{"compound": "La2AgP2O", "space_group": "#12", "method": "r²SCAN+D3(BJ)", "hole mass (harmonic mean over directions) [m_e]": 0.628}
{"compound": "Ir8Rh", "space_group": "I4/mmm", "system": "(100) surface, 12.2 Å film", "method": "HISS", "density of states within about 0.2 eV of the Fermi level [states/eV per atom]": 0.749}
{"compound": "CoPd2Al3", "space_group": "#123", "method": "DFT-PBEsol", "magnetic moment [μB/atom]": 0.06}
{"compound": "Au3Ge2", "space_group": "#2", "system": "(100)-oriented surface, film thickness 9.8 Å", "method": "DFT-PBEsol", "work function [eV]": 4.65}
{"compound": "AgCu2I4", "space_group": "#111", "system": "neutral V_I center, periodic cell with 28 atoms", "method": "GFN1-xTB (tight binding)", "density of states within about 0.4 eV of the Fermi level [states/eV per atom]": 1.431}
{"compound": "Sr2Pt2Sb3As", "space_group": "#38", "method": "DFT (r2SCAN)", "volume [Å³/atom]": 25.6}
{"compound": "Ga3SeS2", "system": "Cd_Ga center (site 4 of 6) in a sheet, 1 out of 18", "method": "DFT (r2SCAN)", "calculated widest gap near the Fermi level [eV]": 1.655, "calculated gap between filled and empty levels [eV]": 0.501}
{"compound": "Ir4Al", "system": "slab cut parallel to the (100) plane, film thickness ~9 Å, {310}-oriented with respect to the parent cubic axes, Cu in place of the outermost Ir", "method": "BEEF-vdW", "work function [eV]": 4.90}
{"compound": "ordered In0.5Ga0.5Sb", "space_group": "#122", "system": "(110)-oriented surface, film thickness 8.9 Å", "method": "DFT-PBEsol", "calculated smallest direct gap [eV]": 0.885, "experimental value": "bulk In0.5Ga0.5Sb (alloy, F-43m): band gap = 0.43 eV"}
{"compound": "Sr4Ni3PdIn4", "space_group": "#6", "method": "DFT (r2SCAN)", "density [g/cm³]": 6.378, "mean distance to the nearest neighbour [Å]": 2.863, "lattice constant a [Å]": 7.529, "lattice constant b [Å]": 4.511, "lattice constant c [Å]": 8.374, "β of the conventional cell [°]": 90.40}
{"compound": "Ba2YbTaO6", "space_group": "#139", "system": "neutral V_Ba center, periodic cell with 30 atoms", "method": "DFT (r2SCAN)", "mean outward shift of the defect site's first shell of neighbours [Å]": 0.076, "largest shift of a host atom [Å]": 0.119}
{"compound": "ordered Na0.75Li0.25I", "space_group": "#65", "system": "neutral V_Li center, periodic cell with 32 atoms", "method": "DFT (r2SCAN)", "calculated widest gap near the Fermi level [eV]": 4.609, "calculated gap between filled and empty levels [eV]": 0.000}